{"formula": "Cd₂MgTe₃", "sg": "Imm2, No. 44", "xc": "PBEsol", "mass density [g/cm³]": 5.154, "mean nearest-neighbor separation [Å]": 2.794, "unit-cell parameter a [Å]": 4.587, "cell parameter along the b axis [Å]": 13.73, "cell length c [Å]": 6.464, "mean distance d_avg of the 4 nearest atoms from the Cd site [Å]": 2.813}
{"formula": "W₂ZrS₄Se₂", "sg": "P3̄m1, No. 164", "xc": "r²SCAN+rVV10", "mass density [g/cm³]": 6.733, "mean nearest-neighbor separation [Å]": 2.493, "unit-cell parameter a [Å]": 3.436, "cell length c [Å]": 17.98, "mean distance d_avg of the 6 nearest atoms from the Zr site [Å]": 2.521}
{"formula": "Ni₂Rh₄WTa", "sg": "C2, No. 5", "xc": "r²SCAN", "mass density [g/cm³]": 13.73, "mean nearest-neighbor separation [Å]": 2.620, "unit-cell parameter a [Å]": 10.14, "cell parameter along the b axis [Å]": 9.311, "cell length c [Å]": 6.907, "conventional unit cell angle β [deg]": 96.15}
{"formula": "PbIrBaO₆", "sg": "P312, No. 149", "xc": "r²SCAN", "mass density [g/cm³]": 7.024, "mean nearest-neighbor separation [Å]": 2.054, "unit-cell parameter a [Å]": 5.531, "cell length c [Å]": 5.645, "mean distance d_avg of the 6 nearest atoms from the Pb site [Å]": 2.195}
{"formula": "NaCsBr₂", "sg": "P4/nmm, No. 129", "xc": "PBEsol", "mass density [g/cm³]": 3.492, "mean nearest-neighbor separation [Å]": 2.966, "unit-cell parameter a [Å]": 5.371, "cell length c [Å]": 10.41, "mean distance d_avg of the 5 nearest atoms from the Na site [Å]": 2.826}
{"formula": "Ga₄Rh₆NbTi", "sg": "Cmmm, No. 65", "xc": "r²SCAN", "mass density [g/cm³]": 10.19, "mean nearest-neighbor separation [Å]": 2.608, "unit-cell parameter a [Å]": 5.826, "cell parameter along the b axis [Å]": 19.93, "cell length c [Å]": 2.911, "mean distance d_avg of the 14 nearest atoms from the Ga site [Å]": 2.780}
{"formula": "CoTa", "sg": "Pmma, No. 51", "xc": "r²SCAN", "mass density [g/cm³]": 14.37, "mean nearest-neighbor separation [Å]": 2.596, "unit-cell parameter a [Å]": 13.11, "cell parameter along the b axis [Å]": 2.777, "cell length c [Å]": 4.569, "mean distance d_avg of the 12 nearest atoms from the Co site [Å]": 2.698}
{"formula": "ZnPt₄Mn", "sg": "P4/mmm, No. 123", "xc": "PBEsol", "remark": "not the ground state", "mass density [g/cm³]": 17.36, "mean nearest-neighbor separation [Å]": 2.646, "unit-cell parameter a [Å]": 2.776, "cell length c [Å]": 11.18, "mean distance d_avg of the 12 nearest atoms from the Mn site [Å]": 2.692}